{"compound": "Ir(111) surface with a 1/4 ML (2×2) oxygen overlayer in fcc hollow sites", "system": "surface Ir atom (bonded to 9 Ir, and to Cl of the adsorbate; 1.3 Å below the adsorbate-free surface's top heavy atom; one of 3 alike) beside reacted MoOCl4 (split into Cl3MoO (on Ir and O) and Cl (on Ir)), coverage = 0.98/nm2", "method": "r2SCAN on r2SCAN+rVV10 geometries", "remark": "other products may be lower", "Ir Bader charge (ground state) [e]": 0.10, "final-state Bader charge of Ir, including the core-hole charge [e]": -0.07, "initial-state Ir 4f7/2 CLS range over like atoms (max − min) [eV]": 0.32}